Simulation summary

1. near-interface oxygen vacancy in the Al2O3/In-terminated InP(001) stack, 3.5 Å into the amorphous Al2O3 from interface 1, the upper cation-terminated (001) face of InP against Al2O3, at a site bonded to 3 Al: HISS (remark: one site in one model; one charge is only metastable; includes a wider rearrangement of the stack; a lower structure may be missing; the same calculation in HSE06 missed its lab check) transition level above valence band of InP (+2/+1) 2.72 eV, transition level above valence band of InP (+2/0) 1.90 eV